Calculated properties

cubic AlNi (Pm$\bar{3}$m, cubic), free-standing (110) nanofilm (thickness 1.82 nm), thickness: 9 atomic layers, top-side adsorbate: ordered F at 8.6 atoms/nm², temperature: 300 K, transport direction: [001] by r2SCAN (remark: not checked against measurements) → ballistic conductance per width (Fermi level shifted by -0.2 eV) 19.3 G₀/nm, ballistic conductance per width (Fermi level shifted by -0.1 eV) 20.6 G₀/nm, ballistic conductance per width (Fermi level shifted by +0.1 eV) 20.7 G₀/nm, ballistic conductance per width (Fermi level shifted by +0.2 eV) 20.0 G₀/nm